DFT results

crystal, space group, case, theory, remark, result
tetragonal Al3Hf, I4/mmm, "suspended 1.49 nm diameter [100]-oriented nanowire, Al3Ti-type (D022), 40 atoms per axial period, composition Al30Hf10, 300 K, transport along the wire", PBEsol on rescaled r2SCAN geometries, not checked against measurements; partly reconstructed from the ideal cut; functionals differ widely on its moments, ballistic conductance (Fermi level shifted by -0.2 eV) 6.75 G₀; ballistic conductance (Fermi level shifted by -0.1 eV) 6.01 G₀; ballistic conductance (Fermi level shifted by +0.1 eV) 6.96 G₀; ballistic conductance (Fermi level shifted by +0.2 eV) 7.36 G₀
"amorphous Si2N2O with 1.7 NH2, 3.4 OH and 3.4 NH per nm²", -, "etch step (*N)(*O)2SiF + HF(g) + HF(g) → (*N)(*O)SiF2 + *OH + HF(g) (HF breaking the Si-O back bond, with a second HF as the proton's relay), at the Si that starts bonded to F at 1.59, O at 1.62, O at 1.62 and N at 1.70 Å, whose 1.62 Å bond breaks, 1.18 nm² cell", rev-vdW-DF2//r2SCAN+rVV10, "not checked against measurements; its edge-sharing tetrahedra may be unusually reactive; one patch of a glass that a learned potential made; one site of one small amorphous model; the surface is metastable, as it has a lower form", "reaction energy (from the separated reactants to the separated products) -0.37 eV; reaction energy (from the separated reactants to the adsorbed products, before desorption) -0.98 eV; desorption energy of the gaseous product 0.61 eV"
gaseous TiCl3(OAc), -, name: (acetato)trichlorotitanium, ωB97M-V//ωB97X-D3(BJ), "not checked against measurements; unsure, as CCSD(T) disagrees", adiabatic electron affinity 2.90 eV; anion vertical detachment energy 3.38 eV
baddeleyite (ZrO2), -, "N-Ge pair (N_O–Ge_Zr), 0 charge state, spin-1/2, at the O site with 3 Zr neighbors at an average distance of 2.09 Å, near-C1 symmetry", DD-PBE0 on HSE06 geometries, this charge is never the stable one, net spin on all the Ge atoms -0.01 electrons; net spin on all the N atoms 0.89 electrons; net spin on all the O atoms 0.13 electrons; net spin on all the Zr atoms -0.01 electrons
non-crystalline InGaZnO4 formed by cooling at 3 kelvin per picosecond, -, "O atom (bonded to 2 In, 1 Ga and 1 Zn; to 2 In and 1 Ga without the defect; 2.90 Å from the defect) at an O vacancy (charge 0; the missing O was bonded to 2 In and 2 Zn; nearest metals In at 1.9 Å, In at 1.9 Å, Zn at 2.2 Å, Zn at 2.3 Å and Ga at 3.4 Å)", HSE06 on r2SCAN geometries, "such values missed their lab check; a learned potential made the glass; the sign means little, as η is near 1", quadrupole coupling C_Q of ¹⁷O -2.78 MHz
α-cristobalite SiO2(101) with 4.9 single silanols per nm², -, "band of the rock of CH3 bonded to C (mixed with the wag of CH2 bonded to C and Mo; the lower in wavenumber of 2 such; one mode per cell) at the reacting site after the step O-MoCl4* + BEt3 → O-MoEtCl3* + BEt2Cl (earlier: MoCl5 binds at O-H and loses Cl as HCl), 1.6 nm² cell", r2SCAN+rVV10, the product may have lower forms, share of the named motion in the band 45 %
amorphous indium gallium zinc oxide with an atomic ratio of In:Ga:Zn = 5:1:6, -, "Zn atom (bonded to 4 O; 3.75 Å from the defect) at an O vacancy with one H 2.1 Å away (charge -1; as H on metal; the missing O was bonded to 2 In and 2 Zn; the metals nearest to the vacant site are In at 1.4 Å, Zn at 2.2 Å, Zn at 2.6 Å, Zn at 2.7 Å and In at 2.7 Å)", LAK on r2SCAN geometries, "such values missed their lab check; a learned potential made the glass; the structure isn't a minimum in HSE06; it may ionize in a larger cell; metals trap two of the electrons, and in HSE06 such forms are almost never as stable as charge +1", quadrupole coupling C_Q of ⁶⁷Zn 15.6 MHz
cubic GaSb, F-43m, "Sb primary knock-on atom (PKA), single 11.9 eV recoil event, 4 Ga nearest neighbours, 144-atom supercell at 0 K, initial velocity ~3° from [111] and 68° from the vector to one of those neighbours, aimed to miss the Ga atom 4.5 Å ahead by 2.3 Å", r2SCAN molecular dynamics, -, time of the highest potential energy 220.9 fs; distance of the struck atom from its site (at the highest potential energy) 4.44 Å; closest Ga-Ga approach in the cell 2.25 Å; closest Ga-Sb approach in the cell 2.42 Å; closest Sb-Sb approach in the cell 2.72 Å
baddeleyite-type HfO2, -, "Ti-C pair (Ti_Hf–C_O), charge -1, spin 1/2, on the O site with 4 Hf at a mean 2.20 Å, about C1 symmetry, nucleus: C with 1 Ti at 1.98 Å and 3 Hf at 2.25 to 2.34 Å, part of the defect and with the most spin", HSE06 hybrid DFT, this charge is never the stable one, principal ¹³C hyperfine value (smallest in size) -21.8 MHz; principal ¹³C hyperfine value (middle in size) -23.2 MHz; principal ¹³C hyperfine value (largest in size) 148 MHz; core-polarization part of the isotropic ¹³C hyperfine coupling -69.5 MHz
HfZrO4, Pc, "Pt on Hf's site, polar orthorhombic phase, Hf and Zr in alternate (001) planes, charge -1, spin 1/2, about C1 symmetry, nucleus: O with 2 Zr at 2.06 to 2.16 Å and 1 Hf at 2.10 Å, 2.63 Å from the atom with the most spin", r2SCAN on HSE06 geometries, -, quadrupole coupling eQVzz/h of ¹⁷O -1.55 MHz; net spin on the atom (in its Voronoi cell) 0.050 electrons
"Ge(100)-(2×1), with one OH and one H on each dimer, and every OH on the same side of the row", -, "etch step (*Ge)2(*GeH)Ge(OH) + HF(g) + HF(g) → (*Ge)2(*GeH)GeF + HF(g) + H2O(g) (HF replacing OH, with a second HF as the proton's relay), at the Ge that starts bonded to O at 1.80, Ge at 2.44, Ge at 2.45 and Ge at 2.52 Å, whose 1.80 Å bond breaks, 1.28 nm² cell", r2SCAN+rVV10, not checked against measurements, "co-adsorption energy of both molecules before reaction (negative if bound) -1.70 eV; reaction energy (from the separated reactants to the separated products) -0.27 eV; reaction energy (from the separated reactants to the adsorbed products, before desorption) -1.33 eV; desorption energy of both gaseous products 1.05 eV"
gallium impurity at the CSL Σ3 (112)[1-10] symmetric tilt boundary in face-centred cubic copper, -, one impurity atom per 0.63 nm², RPBE, the same calculation in r2SCAN missed its lab check, segregation energy from a substitutional site in bulk Cu (negative if bound) (most stable site) -0.04 eV
clean r-SnO2(110), -, "reaction Hf(NMe2)4 → Hf(NMe2)3* + NMe2* (dissociative adsorption), A = 1.29 nm² per surface cell", r2SCAN+rVV10, "this method missed its lab check on barriers; a higher saddle may lie on the way; charge probably enters the slab's conduction band, so it's sensitive to the k-mesh and method; its electronic state is in doubt; sensitive to the slab's thickness; the saddle covers only a later part of the step", transition-state energy (relative to the separated reactants) -3.61 eV
amorphous In-Zn mixed oxide with a molar In-to-Zn ratio of 1:5, -, "O atom (bonded to 1 In and 3 Zn; 2.97 Å from the defect) at an O vacancy holding two H (charge +2; as one H on metal and a hydroxyl; the missing O was bonded to 4 Zn; nearest metals Zn at 1.7 Å, Zn at 2.0 Å, Zn at 2.2 Å, Zn at 2.6 Å and In at 3.1 Å)", HSE06 on r2SCAN geometries, such values missed their lab check; a learned potential made the glass; includes a lasting rearrangement of the glass, quadrupole coupling C_Q of ¹⁷O -1.75 MHz
orthorhombic HfSi2, Cmcm, "unsupported 0.73-nm-thick nanosheet with (001) faces, made, conduction along [1-10] at 300 K, 4 atomic planes thick", RPBE on rescaled r2SCAN geometries, not checked against measurements, ballistic conductance per width (Fermi level shifted by -0.2 eV) 4.64 G₀/nm; ballistic conductance per width (Fermi level shifted by -0.1 eV) 4.97 G₀/nm; ballistic conductance per width (Fermi level shifted by +0.1 eV) 4.34 G₀/nm; ballistic conductance per width (Fermi level shifted by +0.2 eV) 3.98 G₀/nm
"hydroxylated β-Ga2O3(010), with 5.8 terminal OH and 5.8 bridging OH per nm²", -, "reaction O-H* + Sn(OMe)4 → O-Sn(OMe)3* + MeOH (first ligand exchange), 1.37 nm² cell", ωB97M-V//r2SCAN+rVV10, not checked against measurements; other bonds change too, adsorption energy before reaction (negative if bound) -3.83 eV